DFT results

crystal; case; functional; remark; O 1s core-level binding energy (CLBE, from the surface's pre-adsorption vacuum level, aligned to one measured peak) [eV]; EB(O 1s) − EB(substrate O 1s) [eV]
α-cristobalite SiO₂ (101) with silanol number αOH = 4.9 nm⁻² (single silanols); "surface O atom (bonded to Si, and to B of the adsorbate; 0.3 Å below the adsorbate-free surface's top heavy atom) beside the adsorbed product of the step B-O-H* + Hf(NMe2)4 → B-O-Hf(NMe2)3* + HNMe2 (earlier: BCl3 binds at O-H and loses Cl as HCl, then H2O replaces the grafted group's Cl with OH, releasing HCl (twice)), adsorbed at a surface density of 0.61 × 10¹⁴ per cm²"; HSE06 ΔSCF on r2SCAN+rVV10 geometries; "its lab check passed, but had no case like this; the product may have lower forms"; 537.91; -0.04